DFT results

| Crystal | Method | Stretched Zr-Br bond length in the TS geometry (bond breaking) [Å] | Br···Al distance in the TS geometry (bond making) [Å] | abs(ν_imag) at the TS, rigid slab [cm-1] | net QTAIM charge on the adsorbate in the transition state [e] | Zero-point energy contribution to the forward activation barrier [eV] |
|---|---|---|---|---|---|---|
| ZrBr4* + AlH2* → AlH2Br* + ZrBr3* on the Al-terminated D023 ZrAl3(110) surface | rev-vdW-DF2 | 3.71 | 2.38 | 34 | -1.79 | 0.01 |